Computed values

[r2SCAN+rVV10] α-cristobalite SiO₂(101) with a single-silanol density of 4.9 nm⁻², band of the bend of OH bonded to Si (mixed with the bend of CH bonded to two C and Ru; 2 modes per cell) at the reacting site after the step O-H* + Ru(EtCp)(dmpd) → O-Ru(EtCp)* + Hdmpd (dmpd = 2,4-dimethylpentadienyl), 1.6 nm² surface cell (remark: such values missed their lab check in r2SCAN+rVV10; the product may have lower forms): intensity-weighted band center in the harmonic approximation = 1059 cm⁻¹
[PBEsol ΔSCF on r2SCAN geometries] m-phase HfO₂(001) contacted on both sides by TaN(001), Hf atom (bonded to 5 O at 1.94 to 2.17 Å; 2.9 Å into the monoclinic HfO2(001) from the electrode's outer plane) in a stack (remark: atoms' shifts narrowly missed their lab check; one small model of the interface; the stack has a lower, rebuilt form; a final state screened by an electron from the metal, up to 1 eV under the poorly screened one; the oxide's binding energies are probably too high): Hf 4f binding-energy shift from gaseous HfF₄ (Fermi-level reference for the solid, vacuum-level reference for the gas) = -8.70 eV
[scalar-relativistic PBE0] an isolated pair of neutral B and Sr atoms, lowest electronic state found, relative to the separate atoms (remark: not checked against measurements): interaction energy ΔE_int at 0.9 Å = 68.18 eV, interaction energy ΔE_int at 1 Å = 43.41 eV, interaction energy ΔE_int at 1.1 Å = 27.88 eV, interaction energy ΔE_int at 1.2 Å = 18.24 eV, interaction energy ΔE_int at 1.3 Å = 12.24 eV, interaction energy ΔE_int at 1.4 Å = 8.403 eV
[DD-PBE0] interstitial hydrogen in amorphous indium gallium zinc oxide (In:Ga:Zn = 2:3:1), averaged over sites (remark: a learned potential made the glass; not checked against measurements; some of its traps are shallow in r2SCAN, and may ionise in a larger cell): formation energy difference ΔE_f (OH adjacent to two trapped electrons − hydride, q = -1) = -0.31 eV
[r²SCAN] the asymmetric 21.8° grain boundary (1 -5 3)/(1 -17 5) (Σ21) in fcc Cu: area-normalized excess volume = 0.16 Å, shortest copper-copper distance = 2.32 Å
[LAK on r2SCAN geometries] amorphous InGaO_x (In/Ga = 3/1), O atom (bonded to 4 In; 2.91 Å from the defect) at interstitial H (charge -1; as a hydroxyl; nearest metals In at 2.6 Å, In at 2.6 Å, In at 2.6 Å, In at 2.8 Å and In at 3.1 Å) (remark: such values missed their lab check; a learned potential made the glass; it may ionize in a larger cell; metals trap two of the electrons, and in HSE06 such forms are almost never as stable as charge +1; includes a lasting rearrangement of the glass): C_Q (e²qQ/h) of ¹⁷O = 2.35 MHz
[r2SCAN ΔSCF] 2H-MoS₂ (P6₃/mmc, #194), defect pair of C substituting for S and C substituting for S (C_S–C_S), 2H polytype, at the measured lattice, charge -2, atom: Mo with 2 C at 2.03 Å and 4 S at 2.39 Å, 2.0 Å from the defect (remark: such values missed their lab check, which had only other elements): change in molybdenum 3d binding energy from its perfect-crystal value = -1.22 eV, initial-state term of ΔE_B(Mo 3d) (defective minus perfect crystal) = -1.28 eV, final-state contribution to the Mo 3d core-level shift relative to the perfect crystal = 0.06 eV
[TASK] H_i near the a-Hf₀.₅Zr₀.₅O₂/a-SiO₂ interface, within amorphous SiO₂, 1.3 Å off interface 1, attached to 1 O in charge state q = +1, to 1 Si in charge state q = -1 (remark: one site in one model; shallow levels aren't counted; its depth differs with its charge): stable charge state q at E_F = E_V (amorphous Hf₀.₅Zr₀.₅O₂) = 1 e, thermodynamically stable charge state for E_F at the a-Hf₀.₅Zr₀.₅O₂ CBM = -1 e
[PBEsol] Rh (Fm3̄m, #225), exchange of a solute Ta atom with a neighboring Rh vacancy, jump vector (0, 0.5, 0.5) in fractional coordinates, jump length 2.69 Å (remark: not checked against measurements): forward hop barrier = 1.73 eV
[rev-vdW-DF2] In-for-Sn substitution in a freestanding 1T-phase SnS₂ monolayer (remark: one charge is never the lowest in HSE06 (negative U); such values missed their lab check): (1+/0) thermodynamic transition level above the valence band edge = 0.39 eV, (1+/0) thermodynamic transition level below the conduction band edge = 1.10 eV, ε(+1/0) vs. vacuum = -6.56 eV, (0/1-) thermodynamic transition level above the valence band edge = 0.49 eV, (0/1-) thermodynamic transition level below the conduction band edge = 0.99 eV, ε(0/-1) vs. vacuum = -6.46 eV
[B2GP-PLYP-D3(BJ)//ωB97X-D3(BJ)] gas-phase DEA reaction SnH₂(OH₂) + e⁻ → SnH(OH₂) + H⁻ (remark: not checked against measurements): thermochemical reaction threshold ΔE(0 K) = 2.14 eV
[HSE06] filled beta-Mn-type Mo₃Ni₂N, geometry optimized at the r²SCAN level: ρλ at constant λ = 42.6 ×10⁻¹⁶ Ω m²
[HSE06] O vacancy plus 2 extra H atoms near the interface between (001)-oriented bixbyite In₂O₃ and an amorphous Al₂O₃ overlayer, d_int = 1.2 Å (in a-Al₂O₃, from interface #1) (remark: one site in one model): integrated spin density in charge state +2 = 0.00 μ_B
[HSE06] low-density amorphous InGaZnO₄ (5.53 g/cm³) with one O atom replaced by N, O site coordinated by one Ga (1.86 Å), one Zn (1.94 Å) and two In (2.32, 2.40 Å) in the pristine host (remark: a learned potential made the glass; not checked against measurements, and a related check on crystals missed; a single hole may be bound too weakly; one site in one model): (1+/0) thermodynamic transition level below the conduction band edge = 1.04 eV, (0/1-) thermodynamic transition level below the conduction band edge = 1.08 eV, (1+/0) thermodynamic transition level above the valence band edge = 1.57 eV, (0/1-) thermodynamic transition level above the valence band edge = 1.52 eV
[r2SCAN+rVV10] antiparallel bilayer of H-MoTe2 sliding from AbA BaB to AbA CbC stacking, anion positions in capital letters, lowest atomic plane first: in-plane lattice constant held at the single-layer value = 3.536 Å
[HSE06-D3(BJ)//r2SCAN+rVV10] amorphous HfO2 with 6.7 OH per nm², bis(ethylcyclopentadienyl)ruthenium adsorbed on a full inhibitor layer of butanethiol (bound by BuSH + OH* → C4H9S* + H2O; 3.3 per nm²), less one molecule per cell,, 1.19 nm² cell (remark: not checked against measurements; one patch of a glass that a learned potential made): molecular E_ads, negative for exothermic adsorption = -1.14 eV
[HSE06] beta-Si₃N₄, defect pair of O at an interstitial site and O substituting for N (Oᵢ–O_N), charge 0, spin 1/2, on the N site with 3 Si at a mean 1.73 Å, about Cs symmetry, nucleus: N with 3 Si at 1.71 to 1.74 Å, 2.58 Å from the atom with the most spin: p-orbital spin population in the atom's PAW sphere = 0.030 electrons
[PBE0-D3(BJ)/SMD//B3LYP-D4] aqueous cleavage of the In-O bond of [In(OH)3-OSi(OH)3]⁻ (a cluster model of a silicate of In) by HF with H3O⁺, 3 additional explicit water molecules, 1 M preassociated etchant, incoming ligand binds to the metal first (remark: this method missed its lab check; the change with temperature is unreliable; the metal has fewer neighbors than in many solids, so may react far more easily than its film; the metal may hold too few waters; ωB97M-V's barriers on metals are below measured ones; forms with a further bridge, which can be much lower, were left out): log10 of the per-bond transition state theory rate in s⁻¹ at 80 °C with 1 M preformed etchant complex = 8.6
[harmonic transition-state theory on RPBE//rev-vdW-DF2] the reaction CH3OH* + I* → CH3O* + HI* on Mo(321): common logarithm of the rate constant of the forward reaction in s⁻¹ per site, at 200 °C and unit coverages = 2.3, common logarithm of the rate constant of the forward reaction in s⁻¹ per site, at 300 °C and unit coverages = 4.1, common logarithm of the rate constant of the forward reaction in s⁻¹ per site, at 400 °C and unit coverages = 5.3, log10 of the reverse rate constant in s⁻¹ at 300 °C, per site at unit coverages = 9.5
[B3LYP-D4/C-PCM with no outer waters] aqueous [CuBr(H2O)4]⁺, square pyramidal, doublet: highest harmonic vibrational frequency = 3835 cm⁻¹
[B3LYP-D4/C-PCM] second transition state in the aqueous cleavage of the Si-N bond of SiF2-NH in the ring SiF2NH(SiH2NH)2 (a cluster model of silicon nitride) by OH⁻, 3 further explicit waters, etchant at 1 mol/L, associative path; at this point: H transfer: Si(central)–N(leaving) bond length = 1.930 Å, imaginary-mode frequency ν_i (magnitude) = 994 cm⁻¹
[RPBE//rev-vdW-DF2] *CCH₂CHC + *O → *CCHCHC + *OH on Ir(111): activation energy E_a (reference: reactants adsorbed separately) = 1.58 eV
[ωB97M-V/SMD//B3LYP-D4] first transition state in the aqueous cleavage of the Si-O bond of Si(NH2)2(OH)-OSiH3 (a cluster model of silicon oxynitride) by HF2⁻, 3 further explicit waters, etchant at 1 mol/L, associative path; at this point: Si-F forms: WBI of the Si–O bond to the leaving group = 0.72, IAO net charge q(Si) of the central atom = 1.87 e, IAO partial charge of the leaving oxygen atom = -1.02 e, Wiberg index for the partially formed Si-F bond = 0.12
[PBEsol + Boltzmann transport with a constant relaxation time] Ca₃Au (Pnma, #62), relaxed using the r2SCAN functional, c the shortest axis and b the longest (remark: the same calculation in r2SCAN missed its lab check on Hall coefficients for a constant mean free path; a component's sign depends on the scattering that is assumed): ordinary low-field Hall coefficient R_H for B ∥ a at 295 K (negative for electrons) = 5.49 ×10⁻¹⁰ m³/C, low-field ordinary Hall constant at 295 K for a field applied along the b direction (positive if hole-like) = 2.62 ×10⁻¹⁰ m³/C, ordinary part of the weak-field Hall coefficient at 295 K for H//c (R_H < 0 if electron-like) = 6.90 ×10⁻¹⁰ m³/C, direction-averaged ordinary low-field Hall coefficient R_H at 295 K (negative for electrons) = 5.00 ×10⁻¹⁰ m³/C